Computed values

r2SCAN+rVV10 with HSE06 band edges predicts that a NiB(111) [Cmcm] contact on La₂O₃(110) [Ia-3] (remark: this method failed a lab check: a barrier's change between two metals on one substrate) has an electron barrier of 1.66 eV and a hole barrier of 3.25 eV.
r2SCAN+rVV10 with HSE06 band edges gives monolayer LaOCl stacked on monolayer BiOI (remark: this method failed a lab check: barrier for holes) a hole barrier from the lower sheet into the upper of 1.26 eV.
r2SCAN+rVV10 with HSE06 band edges predicts that a film of SrTiO₃(100) [Pm-3m] on KMgF₃(100) [Pm-3m] has a valence offset (film less substrate) of 3.98 eV and a conduction offset (film less substrate) of -2.48 eV.
r2SCAN+rVV10 predicts that La(001) on HfN(001) (rock salt structure) has a work of separation of 2.09 J/m², a work of adhesion (at most twice the metal's surface energy) of 1.68 J/m², a contact angle of 0 degrees and a spacing of 2.64 Å.
r2SCAN+rVV10 with HSE06 band edges predicts that a film of La₄Ti₃O₁₂(0001) [R-3] on Te₄O₉(0001) [R-3] has a valence offset (film less substrate) of 0.796 eV and a conduction offset (film less substrate) of 1.67 eV.
r2SCAN+rVV10 predicts that Li₂AgSb(110) [F-43m]/SnO₂(100) [P4₂/mnm] has a work of separation of 1.53 J/m², a shortest distance across of 1.76 Å and an interface dipole of -1.67 eV.
DFT (r2SCAN) predicts that Na₇Al₃O₈ (No. 2) has a formation energy of -2.4 eV per atom.
r2SCAN+rVV10 predicts that MoP(10-11) [P-6m2]/Tc(10-11) [P6₃/mmc] has a work of separation of 4.91 J/m², a shortest distance across of 2.44 Å and a contact potential of -0.603 eV.
DFT (PBEsol) gives TbMnSi₂ (No. 63) (partner: Al(001), face: (0 1 0)) a work of adhesion to Al(001) by PBEsol of 1.75 J/m².
r2SCAN with HSE06 band edges predicts that Ti3Ru on amorphous HfO2 (remark: a learned potential made the glass; doubtful) has a hole barrier of 4.26 eV.
r2SCAN+rVV10 predicts that Cd₄TeSe₃ (No. 25) has a net magnetic moment of 0.0 μB per atom.
DFT (r2SCAN) gives Fe₈Co₂Ga (No. 12) a largest atomic moment of 2.84 μB, a magnetisation of 2.243 T, a size of the spin polarisation at Fermi level of 32 % and a lead of parallel spins over the best other order of 78 meV per magnetic atom.